r2SCAN with HSE06 band edges predicts that ruthenium on the titanium site in tetragonal BaTiO3 (space group P4mm) (μi = μi(pure element) for every species) (remark: the perfect host is probably unstable at 0 K; not checked against measurements) has a formation energy for EF in the middle of the band gap of 6.44 eV and a stable charge state q at midgap EF of 1 e.
rev-vdW-DF2 with HSE06 band edges gives antimony on the indium site in ZnInGaO4 (space group R3m) (μi = μi(pure element) for every species) (remark: not checked against measurements) a formation energy for EF in the middle of the band gap of -0.53 eV and a stable charge state q at midgap EF of 2 e.